Calculated properties

Task: estimate the DFT (r2SCAN) result for the Pt-Al-Sn compound PtAlSn (F4̄3m).
Answer: net moment 0.0 μB/atom

Q: What does DFT (r2SCAN) give for the Ba-Zn-Bi compound Ba₂ZnBi₂ (Ibam)?
A: The net moment is 0.0 μB/atom.

Q: What does DFT (r2SCAN) give for the Sc-Os-Pt compound Sc₂OsPt (Fm3̄m)?
A: The net moment is 0.0 μB/atom.

Q: What does DFT (r2SCAN) give for the Sc-Fe-Ga compound ScFe₄Ga₈ (I4/mmm)?
A: The net moment is 0.6 μB/atom.

Task: estimate the DFT (r2SCAN) result for yttrium osmium silicide (YOsSi) (Pnma).
Answer: net moment 0.0 μB/atom

Q: What does DFT (r2SCAN) give for Sr3MnRuO7 (I4mm) (remark: the magnetic order is undecided)?
A: The net moment is 0.0 μB/atom.

Task: estimate the DFT (r2SCAN) result for yttrium copper zinc phosphide (Y₃Cu₂Zn₂P₅) (R3̄m).
Answer: net moment 0.0 μB/atom

Q: What does r2SCAN+rVV10 give for thallium aluminum fluoride (TlAl₂F₇) (Cmcm)?
A: The net moment is 0.0 μB/atom.